r2SCAN meta-GGA gives PdPt6Zn (space group #123) an average Bader volume per Pd atom of 13.6 Å3, an average Bader volume per Pt atom of 16.1 Å3 and an average Bader volume per Zn atom of 9.6 Å3.